amorphous SiO2 with 4.1 OH per 100 Å² of surface, reaction O-H* + Hf(NEtMe)4 → O-Hf(NEtMe)3* + HNEtMe (Hf(NEtMe)4 = tetrakis(ethylmethylamido)hafnium) at a full inhibitor layer of trimethoxy(propyl)silane (bound by Si(nPr)(OMe)3 + H* → SiC5H13O2* + CH4O; 2.8 per nm²), less one molecule per cell,, supercell area of 1.45 nm² by ωB97M-V//r²SCAN+rVV10 (remark: not checked against measurements; crowded by its periodic images; from a constrained structure, not a true saddle; one patch of a glass that a learned potential made; the slab has a lower form) => activation barrier relative to the adsorbed state 0.20 eV
amorphous Ta2O5 with 4.7 OH per 100 Å² of surface, reaction Ru(EtCp)(dmpd) → Ru(EtCp)* + dmpd* (Ru(EtCp)(dmpd) = (2,4-dimethylpentadienyl)(ethylcyclopentadienyl)ruthenium), supercell area of 1.27 nm² by ωB97M-V//r²SCAN+rVV10 (remark: r2SCAN+rVV10 missed its lab check on barriers; a lower path may exist; one patch of a glass that a learned potential made; the slab has a lower form) => activation barrier relative to the adsorbed state 2.86 eV, ΔE_TS (vs. separated reactants) 1.29 eV
bare TiN(100), reaction SiMe2(NMe2)2 → C6H17N2Si* + H* (by C-H scission, with the H going to the surface's N; SiMe2(NMe2)2 = bis(dimethylamino)dimethylsilane), 1.16 nm² cell by RPBE//r²SCAN+rVV10 (remark: r2SCAN+rVV10 missed its lab check on barriers) => activation barrier relative to the adsorbed state 1.07 eV, ΔE_TS (vs. separated reactants) 1.97 eV
Si(111) terminated with one H per outermost Si atom, etch step (*Si)3SiH + H2(g) → (*Si)2SiH2 + *SiH (H2 breaking the Si-Si back bond), cell area 1.15 nm² by r²SCAN+rVV10 (remark: this method missed its lab check on barriers) => E_a from the adsorbed state 2.76 eV, apparent activation barrier relative to the separated reactants 2.75 eV, reverse activation energy 1.90 eV
H-passivated InN(0001), reaction Mg(C5H5)2(g) + H* → MgC5H5* + C5H6(g) (exchange with a surface group; the molecule's C atom bonds to the surface group's H atom, and the rest of the molecule stays on the surface) at a surface In atom, θ_H = 0.75 ML, cell area 1.30 nm² by RPBE//r²SCAN+rVV10 (remark: not checked against measurements) => energy barrier measured from an intermediate 0.91 eV, relative energy of the transition state (zero = separated reactants) 1.63 eV, E_a,rev (from an intermediate) 0.09 eV, energetic span of the reaction path, desorption included (largest rise from any state to a later one) 1.63 eV
bare (0001) face of ruthenium, reaction ethanedithiol → C2H5S2* + H* (by C-H scission; ethanedithiol = 1,2-ethanedithiol), supercell area of 1.01 nm² by optB88-vdW//r²SCAN+rVV10 (remark: r2SCAN+rVV10 missed its lab check on barriers) => activation barrier relative to the adsorbed state 0.60 eV, ΔE_TS (vs. separated reactants) -1.76 eV
chlorine-covered silicon (001) 2×1 surface, reaction SiH4(g) + Cl* → H* + SiH3Cl(g) (exchange with a surface group; the two bonds swap partners) at a surface Ge atom next to Ge, surface supercell of 2.36 nm² by ωB97M-V//r²SCAN+rVV10 (remark: not checked against measurements; a higher saddle may lie on the way; other bonds change too; the saddle covers only a later part of the step) => E_a from the adsorbed state 1.36 eV, relative energy of the transition state (zero = separated reactants) 1.21 eV, reverse activation energy from the adsorbed products 1.53 eV
F/NH-terminated β-Si3N4(0001) (6.0 F/nm², 6.0 NH/nm²), etch step (*N)2(*NH)SiF + HF(g) + H2O(g) → (*N)2SiF2···*NH2 + H2O(g) (HF adding across the Si-N back bond (to *NH), with H2O as the proton's relay), in-plane cell area of 1.50 nm² by RPBE//r²SCAN+rVV10 (remark: r2SCAN+rVV10 missed its lab check on barriers) => E_a (from the adsorbed state) 1.93 eV, transition state energy E_TS referenced to the free reactants 1.59 eV, reverse activation energy relative to the adsorbed products 0.62 eV
amorphous Al2O3 with 7.2 OH per nm², reaction C3H9Si* + H2 → C3H10Si + H* at a full inhibitor layer of (diethylamino)trimethylsilane (bound by SiMe3(NEt2) + H* → SiC3H9* + C4H11N; 2.7 per nm²), 1.11 nm² cell by rev-vdW-DF2//r²SCAN+rVV10 (remark: r2SCAN+rVV10 missed its lab check on layers' densities and losses; one patch of a glass that a learned potential made; the slab has a lower form) => activation barrier relative to the adsorbed state 2.18 eV, ΔE_TS (vs. separated reactants) 2.13 eV, energy change of reaction from isolated reactants to adsorbed products 1.00 eV, net reaction energy with reactants and products at infinite separation 1.26 eV, energy required to desorb the gaseous product 0.25 eV
fluorinated monoclinic ZrO2(-111), with 18.0 F per nm², ligand transfer F* + Hacac → acac* + HF, which hands acac to a top Zr atom (originally bonded to 5 F and 3 O), 1.33 nm² cell by RPBE//r²SCAN+rVV10 (remark: r2SCAN+rVV10 missed its lab check on barriers; the barrier may be largely the molecule's release from another site; the starting site has a lower form; the surface is metastable, as it has a lower form) => E_a from the adsorbed state 1.62 eV, apparent activation barrier relative to the separated reactants 1.66 eV
bare (110) face of tungsten, reaction Mo(C6H6)2 → C12H11Mo* + H* (by C-H scission) at a full inhibitor layer of bis(dimethylamino)dimethylsilane (bound by SiMe2(NMe2)2 → SiC4H12N* + C2H6N*; 1.3 per nm²), supercell area of 1.48 nm² by rev-vdW-DF2//r²SCAN+rVV10 (remark: not checked against measurements; the inhibitors move aside, over an unknown barrier) => activation barrier relative to the adsorbed state 1.17 eV
hydroxylated monoclinic HfO2(001) with 7.6 bridging OH/nm², reaction O-H* + Ti(OiPr)4 → O-Ti(OiPr)3* + iPrOH (first ligand exchange), surface supercell of 1.06 nm² by RPBE//r²SCAN+rVV10 (remark: r2SCAN+rVV10 missed its lab check on barriers; a lower path may exist; crowded by its periodic images) => E_a from the adsorbed state 0.96 eV, relative energy of the transition state (zero = separated reactants) 1.79 eV, reverse activation energy from the adsorbed products 0.69 eV